Simulation summary

Q: What does HSE06 give for the (010) surface of monoclinic Sr$_{5}$N$_{2}$S$_{2}$ (C2/m) (9.7-Å-thick slab)?
A: The surface energy is 0.61 J/m2.